DFT results

| Formula | Symmetry | Theory | Volume [Å³/atom] |
|---|---|---|---|
| Ga<sub>3</sub>ZnAg<sub>8</sub>Li<sub>4</sub> | Pm-3m, #221 | SevenNet-0 (machine-learned potential) | 16.2 |
| ZnCdO<sub>2</sub> | P3m1, #156 | PBEsol | 13.9 |